DFT results

Calculations on Pd3Ag2Sn [Cmmm] with revTPSS (remark: doubtful: it includes the strain energy of another functional's geometry) yield an energy of formation of -0.3 eV per atom.

Calculations on Co$_2$B (dicobalt boride) [I4/mcm, tetragonal] (-0.5% [110] uniaxial strain) with r2SCAN yield a net moment of 0.9 μB per atom. Experiment gives unstrained Co2B (I4/mcm) a saturation moment per atom of 0.507 μB (printed per 3d atom).

With AK13, we obtain for Sn5SiN8 [R-3m] a calculated band gap of 1.0 eV.

Calculations on Pb$_5$S$_3$Se$_2$ [Immm, orthorhombic] with PBE0 yield a calculated band gap of 1.0 eV.

Calculations on RbTaH$_6$ [Pmmm, orthorhombic] (pressure: 2.5 GPa) with optB88-vdW yield a density of states within about 0.2 eV of the Fermi level of 0.255 states/eV per atom.

Calculations on SrAuIn [Pnma, orthorhombic] (+2.25% equibiaxial strain in (001), other strain components zero) with HSE06 yield a density of states within about 0.4 eV of the Fermi level of 0.410 states/eV per atom, an energy relative to the unstrained cell of 8.473 meV/atom and a mean in-plane stress, positive in tension of 2.165 GPa.

Calculations on BaIn$_4$Sb$_2$ [C2/m, monoclinic] with AM05 yield a calculated band gap of 0.0 eV.

Calculations on Ca$_2$Au$_4$AgSn$_3$ [P$\bar{4}$m2, tetragonal] (same cell size and shape as Sr$_2$Au$_4$AgSn$_3$) with PBEsol+U yield a calculated band gap of 0.0 eV.

Calculations on C$_{10}$H$_8$N$_2$S$_2$ [P2$_1$/c, monoclinic] with r2SCAN+D3(BJ)-ATM yield a mean electron mass of 1.75 electron masses.

Calculations on Ga$_2$Al$_5$P$_4$As$_3$ [R3m, rhombohedral] (+1.5% biaxial strain parallel to (10$\bar{1}$0)) with PBEsol yield a hole mass (harmonic mean over directions) of 0.221 m_e, an energy relative to the unstrained cell of 4.594 meV/atom and a mean in-plane stress, positive in tension of 2.305 GPa.

With SevenNet-0 (machine-learned potential), we obtain for Cs$_2$KRuC$_6$N$_6$ [Fm$\bar{3}$m, cubic] a volume of 26 Å³ per atom.

Calculations on TiSnTaS6 [R3] (-0.8% biaxial strain in the (0001) plane) with optB88-vdW yield a density of states within about 0.2 eV of the Fermi level of 0.206 states/eV per atom.

Calculations on LiScHf$_2$O$_6$ [R3, rhombohedral] with PBEsol yield a bulk modulus of 148 GPa.

With LDA, we obtain for Hf$_4$C$_3$S [Cmmm, orthorhombic] a density of states within about 0.2 eV of the Fermi level of 0.240 states/eV per atom.

With PBEsol, we obtain for UVC$_2$ [Pnma, orthorhombic] (+1.5% [001] uniaxial strain) a volume of 12 Å³ per atom.

Calculations on Mo3Se4Te2 [P3m1] (at 3 GPa) with HSE06+D3 yield a lattice constant a of 3.299 Å, a lattice constant c of 19.91 Å, a density of 7.599 g/cm³, a mean distance to the nearest neighbour of 2.559 Å, a shortest distance from Te to its first shell of neighbours of 2.660 Å and a longest distance from Te to its first shell of neighbours of 2.661 Å.

Calculations on kyanite (Al$_2$SiO$_5$) [P$\bar{1}$, triclinic] (-1.6% [100] uniaxial strain) with r2SCAN yield a hole mass (harmonic mean over directions) of 2.507 m_e, an energy relative to the unstrained cell of 2.855 meV/atom and a uniaxial stress, positive in tension of -5.918 GPa.

With PBEsol, we obtain for MoTlOF$_2$ [Imma, orthorhombic] (Imma configuration) an energy of formation of -1.6 eV per atom.

Calculations on B2 VRu (CsCl-type input structure) with mBEEF yield a density of states within about 0.2 eV of the Fermi level of 1.551 states/eV per atom and a mean Fermi velocity of 3.268 10⁵ m/s.

With BEEF-vdW, we obtain for MnIrO$_4$ [P2$_1$, monoclinic] (same cell size and shape as MnCoO$_4$) a net moment of 0.5 μB per atom.

Calculations on W$_3$VMn$_8$ [P3m1, trigonal] (+2.4% equibiaxial strain in (0001), other strain components zero) with r2SCAN yield a density of states within about 0.4 eV of the Fermi level of 1.355 states/eV per atom and a mean in-plane stress, positive in tension of 15.09 GPa.

With r2SCAN, we obtain for SrMg$_2$Sb$_2$O$_8$ [R$\bar{3}$, rhombohedral] (+1.5% biaxial strain parallel to (0001)) a calculated smallest direct gap of 2.568 eV.

With LAK, we obtain for CaMnSb2 [P4/nmm] a net moment of 0.0 μB per atom.

Calculations on CBr$_4$N$_2$S$_3$ [Pna2$_1$, orthorhombic] with TASK yield a calculated band gap of 1.7 eV.

With PBEsol, we obtain for V2Pd [Cmcm] a volume of 13 Å³ per atom.

Calculations on Ba$_4$Ni [Fdd2, orthorhombic] with PBEsol yield a volume of 47 Å³ per atom.

With PET-OMAD-S (machine-learned potential), we obtain for Hg2Sn2STe3 [Pmmm] a volume of 27 Å³ per atom.

With rMS-RPBEl, we obtain for Fe$_3$In [P6$_3$/mmc, hexagonal] (↑↑↓ spin order) a net moment of 0.5 μB per atom.

With rVV10, we obtain for C$_{14}$H$_{10}$N$_4$O$_4$ [P$\bar{1}$, triclinic] (pressure: 1 GPa) a calculated band gap of 2.4 eV.

Calculations on Al3Te2Se2 [C2/m] with PET-OMat-S (machine-learned potential) yield a bulk modulus of 43 GPa.

Calculations on TaRh$_2$Al [P4/mmm, tetragonal] (-3% [110] uniaxial strain) with HSE06 yield a volume of 14 Å³ per atom.

Calculations on Pb$_3$Si$_3$N$_8$ [P$\bar{6}$, hexagonal] (-0.8% biaxial strain parallel to (0001)) with PBEsol (remark: doubtful: the gap is so narrow that the bands may be crossed or inverted) yield a calculated smallest direct gap of 0.121 eV.